{"formula": "O vacancy with added H near the interface of amorphous Al2O3 on β-Ga2O3(-201)", "case": "depth in a-Al2O3 = 1.1 Å, relative to interface 1", "xc": "HSE", "remark": "one site in one model; not checked against measurements", "binding energy (positive if bound) relative to interstitial H 5.3 Å into the amorphous Al2O3 (Fermi level at the CBM of β-Ga2O3) [eV]": 0.73}